Simulation summary

- hexagonal Ru3Rh (P6_3/mmc, No. 194), point defect Pt_Ru, substituted fraction x = 1/18: HSE06 substitution energy 0.23 eV
- antiperovskite Ca3SnO (Pm-3m, No. 221), point defect Lu_Ca, substituted fraction x = 1/21: HSE06 calculated gap between filled and empty levels 0.000 eV
- tetragonal Ti2In5 (P4/mbm, No. 127), point defect Zr_Ti, 25% Zr-doped: WC density of states within about 0.4 eV of the Fermi level 0.655 states/eV per atom
- trigonal GaBN2 (11-20) surface (P3m1, No. 156), 4.3 Å thick film: HSE06 calculated smallest direct gap 2.811 eV
- Hf2Sb (I4/mmm), Si substituting for Sb, 1 in 16: PBEsol substitution energy 0.13 eV
- tetragonal TaMn2Ga (P4/mmm, No. 123), vanadium-for-tantalum substitution, substituted fraction x = 1/8: GAM (remark: doubtful: it includes the strain energy of another functional's geometry) substitution energy -0.46 eV
- Nb3Zn (Pm-3n), neutral C interstitial, 32-atom cell, Zn-rich: r²SCAN formation energy 0.55 eV
- trigonal ZrOsAs (P31m, No. 157), point defect P_As (next to 6 Os and 3 Zr), substituted fraction x = 1/9: r²SCAN substitution energy -0.99 eV